Simulation summary

Q: What does PBEsol give for TiMnCoGa (F-43m)?
A: The volume is 12.2 Å³ per atom.

Q: What does BEEF-vdW give for Ti₂CoSb (P2₁/m, monoclinic) (remark: doubtful: it includes the strain energy of another functional's geometry)?
A: The enthalpy of formation is -0.34 eV/atom.

Q: What does SevenNet-l3i5 (machine-learned potential) give for ZrCuSiAs-type LaZnAsO?
A: The enthalpy of formation is -1.89 eV/atom.

Task: estimate the PET-OMAD-S (machine-learned potential) result for ordered Ta₀.₅Nb₀.₅B₂ (P6/mmm, hexagonal) (superlattice with 1/1 periodicity).
Answer: arithmetic mean of the Voigt and Reuss shear moduli 185.8 GPa, Young's modulus (Voigt–Reuss–Hill average) 451.6 GPa, elastic constant C11 529.1 GPa, elastic constant C12 112.0 GPa, elastic constant C13 185.4 GPa and elastic constant C33 366.1 GPa